First-principles data

Q: What does r2SCAN give for Rb₃Pu(PO₄)₂ (space group C2/m)?
A: The nearest neighbours (P–O) is 1.52 Å, the nearest neighbours (Pu–O) is 2.35 Å and the nearest neighbours (Rb–O) is 2.76 Å.

Q: What does r2SCAN+rVV10 give for Sb₂AsP (space group Pm)?
A: The volume is 24.7 Å³/atom.

Task: estimate the r2SCAN + spin-orbit coupling result for RbK₂GeSe₃ (space group C2/m).
Answer: valence spin splitting 0.00 meV, valence spin splitting coefficient α 0.00 eV Å, conduction spin splitting 0.00 meV and conduction spin splitting coefficient α 0.00 eV Å

Q: What does r2SCAN give for LaIr2Zn4 (space group P42/mnm)?
A: The electrons per atom (filled shells, Zn 3d) is 10 and the band centre from the Fermi level (filled shells, Zn 3d) is -7.30 eV.

Q: What does r2SCAN give for ordered Mg₀.₅Zn₀.₅S (space group P4̄m2)?
A: The electron mass (in the ab plane) is 0.24 m_e and the electron mass (along c) is 0.26 m_e.

Task: estimate the r2SCAN+rVV10 result for SrAcAgS₃ (space group Cmcm).
Answer: nearest neighbours (Ag–S) 2.53 Å, nearest neighbours (Ac–S) 2.98 Å and nearest neighbours (Sr–S) 3.01 Å

Q: What does HSE06 give for Ta2FeSi2 (space group C2/m)?
A: The calculated band gap is 0.00 eV.

Q: What does r2SCAN give for DyAuSn (space group P6₃mc)?
A: The plasma frequency is 1.65 eV, the rms Fermi velocity is 4.46 ×10⁵ m/s, the resistivity times mean free path is 107 ×10⁻¹⁶ Ω m², the lowest plasma frequency is 1.08 eV, the highest plasma frequency is 1.87 eV and the resistivity times mean free path along best axis is 89.3 ×10⁻¹⁶ Ω m².

Q: What does r2SCAN + spin-orbit coupling give for C8H4N2 (space group Pmn21)?
A: The valence spin splitting is 0.00 meV and the conduction spin splitting is 0.00 meV.

Task: estimate the r2SCAN result for Sr₂Pd₃Sn₄Bi (space group P4̄m2).
Answer: mean Bader basin volume (Sr) 20.4 Å³, mean Bader basin volume (Pd) 25.2 Å³, mean Bader basin volume (Sn) 26.4 Å³ and mean Bader basin volume (Bi) 30.3 Å³

Q: What does r2SCAN give for AgZnSb (space group Aem2) (remark: metallic, and in good metals electrons carry most of the heat)?
A: The bulk over shear modulus is 2.83, the longitudinal sound speed is 3.50 km/s, the transverse sound speed is 1.71 km/s, the mean sound speed is 1.93 km/s, the Debye temperature is 201 K and the minimum lattice thermal conductivity is 0.47 W/(m K).

Task: estimate the r2SCAN+U result for Na₅Co₃F₁₄ (space group P2₁/c).
Answer: mean Bader basin volume (Na) 8.5 Å³, mean Bader basin volume (Co) 7.2 Å³ and mean Bader basin volume (F) 14.8 Å³

Task: estimate the HSE06 result for NaAc₃Co₂O₉ (space group P321).
Answer: sizes of the largest moments within atomic spheres (Co) 1.04 μB

Q: What does r2SCAN give for Y2Ni4CuGe3 (space group P-4m2)?
A: The nearest neighbours (Ni–Ge) is 2.31 Å, the nearest neighbours (Ni–Cu) is 2.35 Å and the nearest neighbours (Y–Ni) is 3.07 Å.

Q: What does r2SCAN+U+rVV10 give for Cs₂KCrCl₆ (space group Fm3̄m)?
A: The highest NQR line (Cl) is 11.1 MHz.

Task: estimate the r2SCAN+U result for Sr₂YbMoO₆ (space group P2₁/c).
Answer: net moment 0.00 μB/atom